Calculated properties

1. reaction SiBr* → Br* + Si* on Si-terminated C49-TiSi2(021) (axes a < c < b): optB88-vdW//rev-vdW-DF2 (remark: the same calculation in rev-vdW-DF2 missed its lab check) reaction barrier measured from the adsorbed reactant 0.58 eV